Calculated properties

Q: What does r²SCAN give for BiLaF6 (Amm2)?
A: The crystal density is 6.90 g cm⁻³.

Task: estimate the r2SCAN with spin–orbit coupling result for PdAg2O2 (Immm).
Answer: r2SCAN gap with SOC 0.25 eV

Task: estimate the r²SCAN result for PdIr3Hf4 (Pm).
Answer: elastic constant C46 -0.3 GPa

Q: What does r2SCAN+U give for NaMnCrCl6 (P-31c)?
A: The electron effective mass is 17.00 m₀.